1. NbPt2 (Immm), +1.6% biaxial strain in the (001) plane, other dimensions held: r2SCAN average nearest-neighbor distance 2.817 angstrom, smallest first-neighbour distance of niobium 2.841 angstrom, largest Nb–ligand distance in the first coordination shell 2.856 angstrom
2. Ga2SiSe (No. 122), keeping the Ga2SiTe lattice: r2SCAN average nearest-neighbor distance 2.512 angstrom, ⟨d⟩ from the Se site to its 4 NNs 2.666 angstrom
3. BeZn2Se3 (No. 44), keeping the BeZn2S3 lattice: r2SCAN average nearest-neighbor distance 2.191 angstrom, ⟨d⟩ from the Se site to its 4 NNs 2.262 angstrom
4. Nb2Ru5Ir (Amm2), on the lattice of V2Ru5Ir: r2SCAN average nearest-neighbor distance 2.622 angstrom, ⟨d⟩ from the Nb site to its 12 NNs 2.675 angstrom
5. Mo3Pb (No. 223), keeping the Mo3Sn lattice: r2SCAN average nearest-neighbor distance 2.622 angstrom, ⟨d⟩ from the Pb site to its 12 NNs 2.847 angstrom
6. KLuO2 (P63/mmc), +6.75% shear strain between [1-100] and [11-20]: HSE06 average nearest-neighbor distance 2.353 angstrom, smallest first-neighbour distance of lutetium 2.226 angstrom, largest Lu–ligand distance in the first coordination shell 2.301 angstrom
7. TaNi2Cu (No. 119), keeping the ZrNi2Cu lattice: r2SCAN average nearest-neighbor distance 2.590 angstrom, ⟨d⟩ from the Ta site to its 12 NNs 2.659 angstrom
8. TaVPd10 (No. 12), keeping the HfTaPd10 lattice: r2SCAN average nearest-neighbor distance 2.731 angstrom, ⟨d⟩ from the V site to its 12 NNs 2.765 angstrom
9. Mg2SeTe (No. 122), +1.5% (100) biaxial strain, out-of-plane dimension fixed: r2SCAN average nearest-neighbor distance 2.664 angstrom, smallest first-neighbour distance of selenium 2.614 angstrom, largest Se–ligand distance in the first coordination shell 2.616 angstrom
10. PtS2Cl2 (C2/m), +2.4% uniaxial strain along [010], other dimensions held: HSE06+D3 average nearest-neighbor distance 2.213 angstrom, smallest first-neighbour distance of sulfur 2.068 angstrom, largest S–ligand distance in the first coordination shell 2.068 angstrom
11. OsP2 (Pnnm), on the lattice of OsAs2: r2SCAN average nearest-neighbor distance 2.440 angstrom, ⟨d⟩ from the P site to its 4 NNs 2.468 angstrom
12. VHf2S3Se3 (No. 156), keeping the VPt2S3Se3 lattice: rVV10 average nearest-neighbor distance 2.543 angstrom, ⟨d⟩ from the Hf site to its 6 NNs 2.565 angstrom
13. Ru3PtAl4 (Pmmm), on the lattice of Ru3NiAl4: r2SCAN average nearest-neighbor distance 2.528 angstrom, ⟨d⟩ from the Pt site to its 14 NNs 2.738 angstrom
14. ottemannite (Sn2S3), under uniaxial strain of +1.5% in the [010] direction, other dimensions fixed: HSE06 average nearest-neighbor distance 2.552 angstrom, smallest first-neighbour distance of sulfur 2.505 angstrom, largest S–ligand distance in the first coordination shell 2.678 angstrom
15. VW3 (No. 71), keeping the TaW3 lattice: r2SCAN average nearest-neighbor distance 2.766 angstrom, ⟨d⟩ from the V site to its 8 NNs 2.769 angstrom
16. Al2InP3 (No. 182), -3.6% (10-10) biaxial strain, out-of-plane dimension fixed: r2SCAN average nearest-neighbor distance 2.505 angstrom, smallest first-neighbour distance of aluminum 2.462 angstrom, largest Al–ligand distance in the first coordination shell 2.611 angstrom
17. Sr2Cu (No. 140), keeping the Sr2Au lattice: r2SCAN average nearest-neighbor distance 3.341 angstrom, ⟨d⟩ from the Cu site to its 10 NNs 3.408 angstrom
18. Al2GeTe (I-42d), +1.5% shear strain between [100] and [001]: r2SCAN average nearest-neighbor distance 2.520 angstrom, smallest first-neighbour distance of aluminum 2.445 angstrom, largest Al–ligand distance in the first coordination shell 2.757 angstrom
19. Cd2Zn2S3Te (P3m1), on the lattice of Mg2Zn2S3Te: r2SCAN average nearest-neighbor distance 2.418 angstrom, ⟨d⟩ from the Cd site to its 4 NNs 2.567 angstrom
20. Ru2Cu (No. 187), keeping the Ru2Rh lattice: r2SCAN average nearest-neighbor distance 2.634 angstrom, ⟨d⟩ from the Cu site to its 12 NNs 2.689 angstrom
21. Sc2Se3 (No. 71), under uniaxial strain of +1% in the [010] direction, other dimensions fixed: r2SCAN average nearest-neighbor distance 2.689 angstrom, smallest first-neighbour distance of scandium 2.683 angstrom, largest Sc–ligand distance in the first coordination shell 2.734 angstrom
22. Li4SrSb2 (No. 166), +1.5% shear deformation between [1-100] and [0001]: HSE06 average nearest-neighbor distance 2.854 angstrom, smallest first-neighbour distance of antimony 2.723 angstrom, largest Sb–ligand distance in the first coordination shell 3.019 angstrom
23. K2HSCl (No. 11), keeping the K2HSBr lattice: r2SCAN average nearest-neighbor distance 2.332 angstrom, ⟨d⟩ from the Cl site to its 9 NNs 3.350 angstrom
24. AgLiHgSiS4 (No. 82), keeping the AgLiHgSiSe4 lattice: HSE06 average nearest-neighbor distance 2.361 angstrom, ⟨d⟩ from the S site to its 4 NNs 2.549 angstrom